Simulation summary

LDA predicts that HfSSe (No. 186) (uniaxial strain ∥ [11̄00]: +0.75%) has a strain energy per atom of 0.414 meV atom⁻¹ and a longitudinal stress in uniaxial tension (+) or compression (−) of 0.967 GPa.
HSE06 predicts that Ag₂STe (No. 36) has a calculated VBM–CBM gap of 0.00 eV.
PBEsol predicts that chromium iron telluride (CrFe₃Te₄) (No. 215) has a mean density of states in a window of roughly ±0.2 eV centred on EF of 1.261 states/eV per atom, an electron spin polarization in an energy window around EF of -55.17 %, a largest single-site spin moment (m_max) of 2.282 μB, a magnetocrystalline anisotropy energy (MAE, easy axis positive) of 0.000 meV atom⁻¹, a magnetocrystalline anisotropy energy per unit volume (positive values favor an easy axis) of 0.000 MJ/m³ and an orbital moment m_orb of the most strongly magnetic element of 0.128 μB.
r2SCAN predicts that TaNbPt₃ intermetallic (No. 99) has a formation energy of -0.72 eV atom⁻¹.
rVV10 gives CH₇N₇O₄ (No. 7) ((001)-plane biaxial strain: -3%) a calculated VBM–CBM gap of 1.80 eV.
rVV10 gives Nb₂ReS₄Se₂ (No. 156) (remark: doubtful) a net magnetic moment μ of 0.09 μB/atom.
r2SCAN predicts that CrRu₃ intermetallic (No. 221) (uniaxial strain ∥ [001]: +0.8%) has a V/N of 13.2 Å^3/atom.
PBEsol gives corundum-type Mg₄O₉Ta₂ (ε_biax = +2% in the (112̄0) plane, all other strains zero) a calculated min. direct gap of 4.218 eV.
PET-OMAD-S (machine-learned potential) predicts that BaMgTe2 (P4/mmm) has a formation energy of -1.07 eV atom⁻¹.
HSE06 predicts that MgPb₅Se₃Te₃ (No. 156) ((112̄0)-plane biaxial strain: -1.5%) has a calculated min. direct gap of 1.016 eV, a strain energy per atom of 3.481 meV atom⁻¹ and a mean in-plane stress σ∥ (positive = tensile) of -1.248 GPa.
HSE06 gives ZrTiSSe3 (Pm) a calculated VBM–CBM gap of 0.47 eV.
HSE06 gives PbSe₂Te₂Zn₃ (No. 25) (with the lattice vectors of CdZn₃Se₂Te₂) a calculated VBM–CBM gap of 1.36 eV.
PET-OMAD-S (machine-learned potential) gives Ge₃HgPb₂Te₆ (No. 12) a shear modulus (VRH average) of 21.42 GPa, a polycrystalline Young's modulus (Hill) of 55.93 GPa, a ν_VRH of 0.306, an isotropic aggregate VP of 3.135 km/s, a polycrystalline transverse sound velocity of 1.659 km/s and a Debye temperature from elastic constants of 180.9 K.
PET-OMat-S (machine-learned potential) gives CoPd₂ intermetallic (No. 62) a wavenumber of the lowest-lying optical phonon at the Brillouin zone centre (negative if imaginary) of 69.91 cm^-1.
HISS gives Ge₃PbSe₂Te₂ (No. 42) an effective mass of electrons of 0.24 mₑ.
HSE06+D3(BJ) predicts that CuGaSTe (No. 160) has a calculated min. direct gap of 1.319 eV.
PBEsol predicts that Co₃Mo₂Al intermetallic (No. 123) (with the lattice vectors of Ti₃Mo₂Al) has a bulk modulus K of 40 GPa.
PBEsol predicts that Hf₃OSi (No. 63) has a V/N of 15.4 Å^3/atom.
PET-OMAD-S (machine-learned potential) predicts that Ta₂V₃W intermetallic (No. 166) ((112̄0)-plane biaxial strain: +2%) has a V/N of 15.5 Å^3/atom.
PBEsol+DMFT predicts that GeNiPtSi (No. 99) has a largest long-lived d-shell local moment in the paramagnetic state of 0.000 μB, a largest unscreened (instantaneous) d-shell local moment of 0.978 μB and a m*/m_band of 1.078.
PBEsol gives tantalum vanadium oxide (Ta₃VO₈) (No. 121) a formation energy of -2.50 eV atom⁻¹.
M11 gives lead cadmium tin selenide (Pb₂Cd₃SnSe₆) (No. 156) a strong optical absorption onset E_onset at 10 μm⁻¹ of 5.016 eV, a reflectivity R(λ = 589 nm) of 23.57 %, a n at 589 nm of 2.887, an imaginary part of the refractive index at 589 nm of 0.000, a n at 193 nm of 4.076 and an imaginary part of the refractive index at 193 nm of 2.404.
optB86b-vdW predicts that Y3Pd2In3 (P-62m) (-2.4% biaxial strain in the (0001) plane, other dimensions held) has a mean density of states in a window of roughly ±0.2 eV centred on EF of 0.624 states/eV per atom.
PET-MAD-S 1.6+D3(BJ) (machine-learned potential) gives ClF₆Li (No. 148) (remark: without LO-TO splitting) a top zone-centre optical mode of 663 cm^-1.